DFT results

Within GGA-PBEsol, the trigonal Mo4W3Ta2(11-20) surface [P-3m1, #164] (6.7 Å film) is found to have a work function of 4.80 eV.